Simulation summary

Task: estimate the r2SCAN+U result for MnGe2F6 [P21/c].
Answer: per-axis rms displacement of Mn atoms from equilibrium at 0 K 0.051 angstrom, per-axis rms displacement of Ge atoms from equilibrium at 0 K 0.053 angstrom and per-axis rms displacement of F atoms from equilibrium at 0 K 0.076 angstrom